First-principles data

| Compound | Case | Method | Remark | Result |
|---|---|---|---|---|
| Ru (0001), bare | reaction [C12H28NSi]* + Ru(EtCp)2 → EtCp* + [C12H28NSi]Ru(EtCp)* (Ru(EtCp)2 = bis(ethylcyclopentadienyl)ruthenium) at a full inhibitor layer of (dimethylamino)dimethyl(octyl)silane (bound by SiMe2(nOct)(NMe2) → SiC12H28N* + ½ H2; 1.9 per nm²), less one molecule per cell,, surface cell area 1.57 nm², p = 10 Pa | transition-state theory on optB88-vdW//r2SCAN+rVV10 | not checked against measurements; a structure isn't fully relaxed; from a constrained structure, not a true saddle; the final products' energy is unknown; the reference layer relaxed to a lower form; with estimated vibrations | log10 of the net rate per site in s⁻¹ at 150 °C, ignoring competing reactions -36.8; log10 of the net rate per site in s⁻¹ at 250 °C, ignoring competing reactions -29.1; log10 of the net rate per site in s⁻¹ at 350 °C, ignoring competing reactions -24.6 |
| TiN(111), with a full layer of O in the places of the next N, and H on one O in three | reaction O-H* + Ru(C6H6)(chd) → O-Ru(chd)(C6H6·H)* (Ru(C6H6)(chd) = (benzene)(1,3-cyclohexadiene)ruthenium), 0.93 nm² cell | r2SCAN+rVV10 | this method missed its lab check on barriers | activation barrier relative to the adsorbed state 2.05 eV; E<sub>TS</sub> − E(separated reactants) 1.09 eV |
| methylated amorphous SiO2 (a model of SiOCH), with 2.8 Si-CH3 and 1.4 OH per nm² | reaction O-H* + Ir(acac)3 → O-Ir(acac)2* + Hacac (Ir(acac)3 = tris(acetylacetonato)iridium) at a full inhibitor layer of (dimethylamino)trimethylsilane (bound by SiMe3(NMe2) + H* → SiC3H9* + C2H7N; 0.7 per nm²), 1.45 nm² cell, gas at 10 Pa | transition-state theory on ωB97M-V//r2SCAN+rVV10 | not checked against measurements; one patch of a glass that a learned potential made; the slab may have a lower form; with estimated vibrations | lg(k<sub>des</sub>/s⁻¹) for gaseous product desorption, T = 250 °C 2.8; base-10 logarithm of the reactive sticking coefficient, 250 °C -23.5 |
| W(110) surface covered by half a monolayer of oxygen on triply coordinated sites in a (2×1) pattern | bis(ethylcyclopentadienyl)ruthenium adsorbed on a full inhibitor layer of (dimethylamino)trimethylsilane (bound by SiMe3(NMe2) → SiC3H9* + C2H6N*; 1.2 per nm²), surface cell area 1.70 nm² | transition-state theory on optB88-vdW//r2SCAN+rVV10 | not checked against measurements; with estimated vibrations | Arrhenius activation energy of molecular desorption at 250 °C 1.19 eV; log10 of the molecular desorption rate constant in s⁻¹ at 150 °C 4.0; log10 of the molecular desorption rate constant in s⁻¹ at 250 °C 6.8; log10 of the molecular desorption rate constant in s⁻¹ at 350 °C 8.6 |
| Cu (100), bare | reaction Ru(tmm)(CO)3 → Ru(tmm)(CO)2* + CO* (Ru(tmm)(CO)3 = tricarbonyl(trimethylenemethane)ruthenium) at a full inhibitor layer of butanethiol (bound by BuSH → C4H9S* + ½ H2; 5.9 per nm²), surface cell area 1.01 nm² | r2SCAN+rVV10 | a surface atom is drawn up, over an unknown barrier; an unconfirmed saddle | d<sub>TS</sub>(Ru–C), reacting atoms 2.76 angstrom; d<sub>TS</sub>(Ru–Cu), reacting atoms 2.48 angstrom; d<sub>TS</sub>(C–Cu), reacting atoms 1.81 angstrom |
| amorphous HfO<sub>2</sub> with 6.7 OH/nm² | reaction [C8H17O3P]H* + HfCp(NMe2)3 → [C8H17O3P]Hf(C5H5)(NMe2)2* + HNMe2 (HfCp(NMe2)3 = (cyclopentadienyl)tris(dimethylamido)hafnium) at a full inhibitor layer of octylphosphonic acid (bound by OctPO3H2 + OH* → PC8H17O3* + H* + H2O; 5.0 per nm²), surface cell area 1.19 nm², p = 10 Pa | transition-state theory on optB88-vdW//r2SCAN+rVV10 | not checked against measurements; from a constrained structure, not a true saddle; one patch of a glass that a learned potential made; the reference layer relaxed to a lower form; with estimated vibrations | Arrhenius activation energy of the surface reaction starting from the adsorbed state at 250 °C 7.95 eV; base-10 logarithm of the unimolecular rate constant from the adsorbed state in s⁻¹ at 250 °C -68.5; base-10 logarithm of the reactive sticking coefficient, 250 °C -80.4 |